AlGa<sub>2</sub>In<sub>3</sub>P<sub>6</sub> (space group Pm), at 1.5 GPa by DFT-PBEsol => volume 22.2 Å³/atom
Co<sub>2</sub>Ga<sub>4</sub>NiY (space group R-3m), -1.5% [0001] uniaxial strain, lateral dimensions fixed by HISS => computed VBM–CBM gap 0.00 eV
ZnCd3SeTe3 (space group Amm2) by DFT-r2SCAN => orientationally averaged effective hole mass (harmonic average) 0.223 m_e
rocksalt calcium sulfide by AM05 => computed E<sub>g</sub> (direct) 3.068 eV; vs experimental value: smallest direct gap = 5.34 eV (NaCl type, single crystal, 2 K, direct gap at X point)
Ge<sub>4</sub>HfNi<sub>6</sub> (space group P-6m2) by DFT-HSE06 => formation energy from the elements -0.45 eV per atom
AsFI2 (space group Cm) by rev-vdW-DF2 (remark: without LO-TO splitting) => highest-frequency Γ mode without LO–TO splitting 498 cm⁻¹
Nb<sub>5</sub>PdTaTi (space group Immm), uniaxial [100] strain of +2.4% by PET-MAD-S 1.6 (machine-learned potential) => strain energy E<sub>s</sub> 2.934 meV per atom, uniaxial stress (+ tensile, − compressive) 2.267 GPa
CaLuSi<sub>2</sub> (space group Amm2) by DFT-r2SCAN => electronic DOS in a window of about ±0.2 eV centered on the Fermi energy 0.479 states/eV per atom, mean Fermi velocity ⟨v<sub>F</sub>⟩ 4.276 10⁵ m/s, G<sub>VRH</sub> 56.98 GPa, Young's modulus E in the Hill approximation 137.0 GPa, ν<sub>VRH</sub> 0.202, longitudinal wave velocity of the polycrystalline aggregate 5.399 km s⁻¹
LiScSn2O6 (space group R3) by DFT-HSE06 => electron effective mass m* 0.40 m_e
C<sub>10</sub>H<sub>6</sub>Tl<sub>2</sub>F<sub>4</sub>N<sub>4</sub> (space group C2/m), at 3 GPa by HSE06+D3(BJ) (remark: without LO-TO splitting) => highest-frequency Γ mode without LO–TO splitting 3306 cm⁻¹
Rb2LiAuH6 (space group I4/mmm, No. 139), [100] axis strained uniaxially by -0.5% by DFT-r2SCAN (remark: doubtful: two programs disagree under PBEsol) => electron effective mass m* 0.96 m_e
Mo<sub>2</sub>Si<sub>2</sub>V (space group P4/mbm) by SCAN+rVV10 => electronic DOS in a window of about ±0.2 eV centered on the Fermi energy 0.688 states/eV per atom
L12 Co<sub>3</sub>Pt, constrained to the PtCu<sub>3</sub> lattice by DFT-PBEsol => net spin moment 1.42 μ_B/atom
CuGe<sub>6</sub>Y<sub>2</sub> (space group Amm2), uniaxial [010] strain of +1% by DFT-r2SCAN => computed VBM–CBM gap 0.00 eV
BeCd<sub>6</sub>S<sub>3</sub>Te<sub>4</sub> (space group R3m), at 2 GPa by DFT-HSE06 => computed E<sub>g</sub> (direct) 0.993 eV
As<sub>2</sub>Mg<sub>2</sub>Zn (space group Ibam) by DFT-PBEsol => volume 19.5 Å³/atom